At the LDA level, fluorite-type SiO2 in Fm-3m shows an energy relative to the P1 structure of 1004 meV/atom.